Computed values

Formula; Symmetry; Case; Functional; Remark; Result
Zr₃FeN; Cmcm; -; r²SCAN; -; ρ 6.96 g/cm^3
Co₃Ga₇; Im3̄m; -; r²SCAN; -; Fermi-level density of states 0.43 per eV per atom
Y₅ZrIr₆; Immm; -; r²SCAN; -; "real relative permittivity (n² − k²) at 633 nm -6.7; optical dielectric constant (imaginary part, 633 nm) 12"
Sc3S4; I4/mmm; -; r²SCAN; -; "C_abs/V of a small sphere in water (400–700 nm) 6.8 μm²/μm³; C_abs/V of a small sphere in water (700–1350 nm) 18 μm²/μm³"
Sr3MnTi2O9; P-3m1; -; r2SCAN+U; -; "G-modulus 124 GPa; elastic modulus 305 GPa; Poisson's ratio 0.23; ρ 5.32 g/cm^3; inverse volume compressibility 188 GPa; universal anisotropy index (5G_V/GR + KV/KR − 6) 0.00"
MgRuSn; Imma; 99Ru Mössbauer spectrum; r²SCAN; -; "chemical isomer shift of Ru relative to ruthenium metal -0.53 mm/s; quadrupole coupling eQV_zz at the Ru site -0.81 mm/s; zz component of the Ru electric-field-gradient tensor in its principal axis system -10.5 ×10²¹ V/m²; asymmetry parameter η of the Ru EFG tensor 0.28"
Sr3Co4Ge4; I-43m; -; r²SCAN; -; "average QTAIM charge of Sr 1.32 e; average QTAIM charge of Co -0.21 e; average QTAIM charge of Ge -0.78 e"
Hf2V3Mn; R-3m; -; r²SCAN; -; "resistivity × MFP, worst axis 16.7 ×10⁻¹⁶ Ω m²; current spin polarization -3 %"
Cu₂ZnNiTe₄; I4̄2m; -; r2SCAN+rVV10; -; "average QTAIM charge of Cu 0.20 e; average QTAIM charge of Zn 0.52 e; average QTAIM charge of Ni 0.17 e; average QTAIM charge of Te -0.27 e"
Cs₃TmF₆; P1̄; -; HSE; 4f levels left out; calculated VBM–CBM gap 8.18 eV
Mg₄PdPt₂; R3̄m; -; r²SCAN; -; resistivity × MFP, worst axis 16.5 ×10⁻¹⁶ Ω m²
Na2Mn(SO4)2·2H2O; P21/c; -; HSE; -; calculated direct band gap 6.01 eV